r²SCAN with semicore states predicts that an In atom (bonded to 6 O at 2.13 to 2.42 Å) in amorphous In-Zn-O with In:Zn = 5:1 (quenched, defect-free, sample ID 6) (remark: such values missed their lab check, which had only other elements; a learned potential made the glass) has a quadrupole coupling C_Q of ¹¹⁵In of 252 MHz.